First-principles data

Task: estimate the HSE06-D3(BJ)//r2SCAN+rVV10 with a ωB97M-V cluster correction result for the etch step (*O)3SiF + HF(g) → (*O)2SiF2 + *OH (HF breaking the Si-O back bond; once the site has reacted with 1 HF) on bare siloxane-reconstructed α-quartz SiO₂(0001) (periodic slab with a lateral area of 1.44 nm²) (remark: not checked against measurements).
Answer: adsorption energy E_ads before reaction (negative = exothermic) -0.29 eV and ΔE_rxn from isolated reactants to product 0.21 eV

Task: estimate the r2SCAN+rVV10 result for the reaction Ga(CH3)3(g) → Ga(CH3)2* + CH3* (dissociative adsorption) at neighbouring atoms of two dimers in one row (bare Si and bare Si) on Si(001)-(2×1) with all other surface sites capped by H (2.36 nm² slab cell) (remark: not checked against measurements).
Answer: E_ads before reaction (negative = bound) -0.73 eV and energy of reaction, from isolated reactants to product -3.00 eV

Q: What does rev-vdW-DF2//r2SCAN+rVV10 give for the reaction PH3(g) + Cl* → PH2* + HCl(g) (exchange with a surface group; the two bonds swap partners) at a surface Ge atom on chlorine-covered germanium (001) 2×1 surface (2.56 nm² slab cell) (remark: not checked against measurements)?
A: The E_ads before reaction (negative = bound) is -0.12 eV, the reaction energy from separated reactants to separated products is 0.12 eV, the reaction energy from separated reactants to adsorbed products, before desorption is 0.08 eV and the energy required to desorb the gaseous product is 0.04 eV.